Calculated properties

According to r2SCAN+rVV10 shifted to the HSE06 gap, Rb3TiSe3 (space group C2/m) has a refractive index n for 589 nm light polarised at 31° to the c axis of 2.13, an index of refraction for b-polarized light (589 nm) of 2.17 and a refractive index for 589 nm light polarised at an angle of 47° to the a-axis of 2.35.

According to r2SCAN+rVV10 shifted to the HSE06 gap, C11H9N5O6 (space group P-1) has a refractive index for 589 nm light polarised at an angle of 40° to the a-axis of 1.53, a refractive index n for 589 nm light polarised at 43° to the c axis of 2.06 and an index of refraction at 589 nm along a principal axis tilted 22° from b of 2.21.

According to r2SCAN+rVV10 shifted to the HSE06 gap, C8H20ClCrNO3 (space group C2) has a refractive index nearly perpendicular to (100) at a wavelength of 589 nm of 1.69, a refractive index n for 589 nm light polarised at 3° to the c axis of 1.75 and an index of refraction for b-polarized light (589 nm) of 1.75.

At the r2SCAN+rVV10 shifted to the HSE06 gap level, Tl₂PuI₂Br₄ (space group Immm, orthorhombic) shows an index of refraction along a at a wavelength of 589 nm of 2.25, an index of refraction for b-polarized light (589 nm) of 2.33 and a refractive index at 589 nm for light polarized along c of 2.50.